Crystal  Symmetry  Case  Theory  Remark  Result
InY2Zn  Fm-3m  +0.5% (110) biaxial strain  TASK  -  mean density of states in a window of roughly ±0.2 eV centred on EF 0.555 states/eV per atom; average electron speed at the Fermi level 4.719 10⁵ m/s
V2MoPd  P4/mmm  -  DFT-HSE06  -  bulk modulus B0 223 GPa
AlInZr2  P4/mmm  -1% (100) biaxial strain  DFT-r2SCAN  -  average volume per atom 20.3 Å^3/atom
N3TiW2  P6_3mc  -  DFT-r2SCAN  -  average volume per atom 11.8 Å^3/atom
B2 ruthenium monosilicide  -  -  rSCAN  -  mean density of states in a window of roughly ±0.2 eV centred on EF 0.124 states/eV per atom
Ti4CN3  Pmmm  -  DFT-HSE06  -  average volume per atom 9.5 Å^3/atom
SrAu2Cd  R-3m  -  DFT-PBEsol  -  mean density of states in a window of roughly ±0.2 eV centred on EF 0.393 states/eV per atom; average electron speed at the Fermi level 8.557 10⁵ m/s; isotropic shear modulus μ (Hill approximation) 22.84 GPa; Hill Young's modulus EH 59.92 GPa; c11 114.8 GPa; c12 62.26 GPa
GaAlP2  P3m1  +3% uniaxial strain along [11-20]  DFT-r2SCAN  -  mean transverse strain ε_trans -0.689 %
AsB3InPSb2  P1  -  SOGGA11  -  average volume per atom 18.4 Å^3/atom
NbO9TiW  P3m1  -  PET-OMat-S (machine-learned potential)  -  bulk modulus B0 149 GPa
In5P2AsN2  R3m  -  DFT-HSE06  -  average volume per atom 21.8 Å^3/atom
BiCa2O6Sb  C2/m  -  DFT (LDA)  without LO-TO splitting  highest-frequency Γ mode without LO–TO splitting 652 1/cm
PtW2  I4/mcm  -  MACE-MPA-0 (machine-learned potential)  -  average volume per atom 16.1 Å^3/atom
Cd2Hg2S2SeTe  Pm  [010] axis strained uniaxially by +2%  SG4  without LO-TO splitting  highest-frequency Γ mode without LO–TO splitting 260 1/cm
CuScSe2  I-42d  -  PET-OMat-S (machine-learned potential)  -  bulk modulus B0 58 GPa
Mn2CuMoO6  R3  -  MACE-MPA-0 (machine-learned potential)  -  isotropic shear modulus μ (Hill approximation) 22.46 GPa; Hill Young's modulus EH 61.69 GPa; c11 150.9 GPa; c12 96.03 GPa; c13 43.97 GPa; c33 98.95 GPa
InKS2  I-4m2  -  LMBJ  -  calculated E_gap 2.95 eV
Li3O4Rh  Cmmm  -2% (010) biaxial strain  r2SCAN+D3(BJ)  -  calculated E_gap 0.73 eV
RbAuSe  Cmcm  -  vdW-DF-C09  doubtful: it relaxed to a cell whose proportions differ from the given one's by over 8%  harmonic mean of the directional hole effective masses 0.789 mₑ
Au4GeMg2Zr  P4/mmm  -  DFT-r2SCAN  -  calculated density 11.32 g cm⁻³; average distance from each atom to its closest neighbor 2.881 Å; unit-cell edge length a 4.506 Å; unit cell dimension c 7.231 Å; average Au-site bond length (14 nearest neighbors) 3.077 Å
C5Si2Ta2Ti  P3m1  -1.5% (11-20) biaxial strain  PET-OMAD-S (machine-learned potential)  -  lowest ω_opt(Γ) (< 0 if imaginary) 62.06 1/cm
Ga3Ti4  P6/mmm  -  DFT-r2SCAN  -  lowest ω_opt(Γ) (< 0 if imaginary) 130.2 1/cm
NbNi5  F-43m  P = 6 GPa  DFT-HSE06  without LO-TO splitting  highest-frequency Γ mode without LO–TO splitting 472 1/cm
LaCuAs  P-6m2  -  DFT-PBEsol  -  electrical resistivity at 300 K 75.7 μΩ cm
AlPt2SrTi  I-4m2  -  vdW-DF3-opt1  -  average volume per atom 20.0 Å^3/atom
Tl3SO4F  P-43m  on the lattice of Cs3SO4F  DFT-HSE06  -  calculated E_gap 3.44 eV
MnReIr10  C2/m  -  revTPSS  doubtful: it includes the strain energy of another functional's geometry  excess enthalpy over a mechanical mixture of Cmmm MnIr5 and Cmmm ReIr5 -5.071 meV atom⁻¹
Co2GeTi  Fm-3m  -  DFT-r2SCAN  without LO-TO splitting  highest-frequency Γ mode without LO–TO splitting 267 1/cm
PbSe3TeZn3  P3m1  -  DFT-r2SCAN  -  calculated density 5.858 g cm⁻³; average distance from each atom to its closest neighbor 2.562 Å; unit-cell edge length a 4.085 Å; unit cell dimension c 15.06 Å; average Pb-site bond length (4 nearest neighbors) 3.066 Å
Ge3Pb  Cmcm  -  DFT (LDA)  -  mean density of states in a window of roughly ±0.2 eV centred on EF 0.110 states/eV per atom
Pb2CGe  P-4m2  -  DFT-r2SCAN  -  ΔEf 0.93 eV atom⁻¹
CdGeO6Te  P312  -  LAK  doubtful  harmonic mean of the directional hole effective masses 1.275 mₑ